## α-In2Se3-type monolayer AlGaTe3 (Te-Al-Te-Ga-Te, bottom to top), AbCaB form (two octahedral metals, centred middle anion), relaxed in-plane lattice, vs. polar form with the bottom metal fourfold
LDA results
remark: not checked against measurements; rough, as the gap is nearly or fully closed; the gap closes away from the polar form, so it's sensitive to the k-mesh; the polar form is unstable
energy relative to the polar form: -97.29 meV per 5-atom cell

## bare (110) surface of InAs, etch step *InCl + HCl(g) → *InCl-Cl + H (on 1 As), where Cl is shared with In (HCl splitting its H-Cl bond; once the site has reacted with 1 HCl), in-plane cell area of 1.57 nm²
transition-state theory on r2SCAN+rVV10 results
remark: not checked against measurements; a barrierless path may exist; the molecule first splits at other atoms
log10 of the rate of crossing the barrier in s⁻¹ (from the gas at 1 Torr, per free site, 600 °C): 4.7
log10 of the rate constant of crossing the barrier in s⁻¹ (from an intermediate, 25 °C): 0.4
log10 of the rate constant of crossing the barrier in s⁻¹ (from an intermediate, 250 °C): 5.5
log10 of the rate constant of crossing the barrier in s⁻¹ (from an intermediate, 600 °C): 8.2

## ZB gallium monoarsenide, N-S pair (N_As–S_As), q = 0, S = 1/2, approximate Cs symmetry
r2SCAN on HSE06 geometries results
remark: this charge is never the stable one; probably depends on the cell's size
net spin on all the As atoms: 0.33 electrons
net spin on all the Ga atoms: 0.53 electrons
net spin on all the N atoms: 0.09 electrons
net spin on all the S atoms: 0.05 electrons

## Al-site Ti near the a-Al2O3/a-InGaZnO4 interface, at a depth of 0.5 Å in amorphous Al2O3 from interface 2, 4-fold coordinated by O
TASK results
remark: one site in one model; one charge is only metastable; the same calculation in HSE06 missed its lab check
transition level above valence band of amorphous InGaZnO4 (+1/0): 3.37 eV